Simulation summary

La4Al2O [I4/mmm]; r2SCAN+D3(BJ)-ATM; N(E) within ~0.2 eV of EF 0.697 states/eV per atom
C52H46O4 [P-1]; HSE06+D3(BJ); calculated Eg 2.6 eV
FePt3Cd2 [P4/mmm]; DFT-LDA (remark: doubtful: it includes the strain energy of another functional's geometry); heat of formation -0.2 eV per atom
Ru3Co5 [Pmm2, orthorhombic]; BEEF-vdW (remark: doubtful: it includes the strain energy of another functional's geometry); heat of formation 0.2 eV per atom
LaRh6Ge4 [P-6m2]; r²SCAN; N(E) within ~0.4 eV of EF 0.391 states/eV per atom
MnFe [R-3m, rhombohedral]; DFT-LDA; net magnetic moment μ 0.0 Bohr magnetons per atom
MnMoP2 [P6_3/mmc, hexagonal]; HSE (remark: doubtful); elastic stiffness constant C44 85.19 GPa; ν (Hill average) 0.277; longitudinal sound velocity vl (polycrystalline) 6.222 km/s; isotropic aggregate VS 3.456 km/s; Debye temperature (elastic) 457.3 K
chalcopyrite silver gallium disulfide, +3.6% biaxial strain in the (100) plane, other dimensions held; GGA-PBEsol; orientationally averaged effective hole mass (harmonic average) 0.325 m_e; median of the optical transition energies 4.772 eV; strain energy 22.92 meV/atom; mean biaxial stress (tension positive) 4.665 GPa
Nb3Sn2 [P4/mbm]; GGA-PBEsol; N(E) within ~0.2 eV of EF 0.760 states/eV per atom
Sc5HfMn4 [P4/mmm, tetragonal]; MGGAC; net magnetic moment μ 1.4 Bohr magnetons per atom
CsVAs2O7 [C2, monoclinic], +4.5% biaxial strain in the (010) plane, other dimensions held; r²SCAN (remark: doubtful); calculated Eg 1.1 eV
BiTeSe3 [P21/m], at 1.5 GPa; GGA-PBEsol; volume per atom 29 Å³/atom